initially bare W(110), then modified (added F: 7.1 per nm²), recoil ejection of WF2 from the surface, kick along the outward normal to the group WF2 as a whole with ligands that it shared with its neighbours, which has 10 W-W and 3 F-W bonds to the surface and whose W lies 1.55 Å below the highest atom, 0.85 nm² cell at 0 K, one trajectory after a recoil of 12.25 eV; r2SCAN molecular dynamics; maximum restoring force on WF2: 5.21 eV/Å; Δz of WF2 at F_max: 0.520 Å; off-normal angle of the WF2 trajectory as it gets clear of the surface: 34 °; lateral center-of-mass kinetic energy of WF2 upon detachment from the surface: 0.30 eV; ro-vibrational KE of WF2 upon detachment from the surface: 0.31 eV; kinetic energy of the substrate when the WF2 group clears the surface: 1.21 eV